Computed values

1. tetragonal NpAsTe [P4/nmm, tetragonal], Te-site Sb (Sb_Te), 25% Sb: DFT-LDA density of states within about 0.4 eV of the Fermi level 2.299 states/eV per atom, spin polarisation near the Fermi level 86.60 %, net spin moment of the cell 13.49 μB, largest spin moment on one atom 3.287 μB